When BaYIn2 (P4/mmm) is calculated with r2SCAN meta-GGA, the volume is 32.0 Å³/atom.
We ran HSE06 hybrid DFT on Nb₂HfC₃ (#71) (remark: without LO-TO splitting) and found that its highest zone-center phonon is 659 cm-1.
We ran DFT (PBEsol) on La2PdSi3 (Pmm2) and found that its volume is 21.3 Å³/atom.
When AuMnO₂ (#12) is calculated with DFT-LDA (remark: not the ground state), the density of states within about 0.2 eV of the Fermi level is 0.217 states/eV per atom, the mean Fermi velocity is 2.195 10⁵ m/s, the spin polarisation near the Fermi level is -2.83 % and the largest spin moment on one atom is 3.145 μB.
When Nb₂CrZn (#123) is calculated with r2SCAN meta-GGA, the density is 8.177 g/cm³, the mean distance to the nearest neighbour is 2.690 Å, the lattice constant a is 3.152 Å, the lattice constant c is 6.196 Å and the mean distance from the Cr site to its 14 nearest neighbours is 2.866 Å.
We ran r2SCAN meta-GGA on InGa₄P₂Bi₃ (#160) and found that its lowest optical phonon at the zone centre (negative if imaginary) is 25.85 cm⁻¹.
We ran DFT-LDA on Si₅C (#156) and found that its density of states within about 0.2 eV of the Fermi level is 0.117 states/eV per atom.
When PbHg₂TeSSe (#4) is calculated with r2SCAN meta-GGA, the mean electronic relative permittivity is 9.565 and the long-wavelength refractive index (mean over directions) is 3.093.